Simulation summary

Formula  Case  Functional  Remark  Mean hop length along the easiest endless path [Å]
additional N atom in a-Ru$_{37}$Ta$_{37}$N$_{26}$  mean over cells  r2SCAN on a learned potential's geometries  exchange with the host's own atoms wasn't searched, and may be easier; a learned potential made the glass  1.5
additional H atom in a-TaC  mean over cells  r2SCAN on a learned potential's geometries  a learned potential made the glass  1.8